Calculations on a 2D slab of HfSSe (No. 11) (2 layers) with DFT (LDA) yield a conduction band minimum below the vacuum level of 5.39 eV.
With DFT (r2SCAN), we obtain for spinel MgV₂O₄ (remark: not the ground state) a lattice parameter a of 8.397 angstrom. Measurements on it find a = 8.413 Å (spinel).
With DFT (r2SCAN), we obtain for InCu5 (Pm) a N(E) within ~0.4 eV of E_F of 0.295 states/eV per atom.
With DFT (LDA), we obtain for a (100)-oriented surface of Cu₂SiSSe₂ (No. 36) (5.7 Å film) a valence band maximum below the vacuum level of 5.22 eV.
Calculations on V4Rh5 (I4/mmm) with DFT (PBEsol) yield a lowest zone-center optical phonon frequency (negative if imaginary) of 89.79 cm-1.
With r²SCAN+rVV10, we obtain for Sn substituting for Hg in Cu2HgSiS4 (Pmn21) (1 in 4) a substitution energy E_sub of 0.20 eV.
Calculations on Br substituting for Se in a sheet of PtTa2S4Se2 (1 in 10) with PET-OMat-S (machine-learned potential) yield a substitution energy E_sub of 0.13 eV.
With hybrid DFT (HSE06), we obtain for a (100)-oriented surface of RuRh₃ (No. 139) (5.7 Å film) (remark: doubtful: it includes the strain energy of another functional's geometry) a γ_surf of 2.89 J/m^2.
Calculations on Pb substituting for Al in Ca3AuAl3Ge2 (P31m) (1 in 9) with mBEEF yield a N(E) within ~0.4 eV of E_F of 0.217 states/eV per atom.
Calculations on a S atom occupying an O lattice site in rutile VO₂ (1 in 16) with hybrid DFT (HSE06) yield a N(E) within ~0.4 eV of E_F of 0.002 states/eV per atom, a net magnetic moment of the simulation cell (spin only) of 8 Bohr magnetons and a largest single-site spin moment (m_max) of 1.178 Bohr magnetons.
Calculations on Cu₃Pd₅Sn₃ (No. 8) with DFT (LDA) (remark: doubtful: it includes the strain energy of another functional's geometry) yield an E_form of -0.29 eV per atom.
With vdW-DF-C09, we obtain for a Ti atom occupying a Si lattice site in beta-Y₂Si₂O₇ (1 in 6) (remark: doubtful: it includes the strain energy of another functional's geometry) a substitution energy E_sub of -0.71 eV.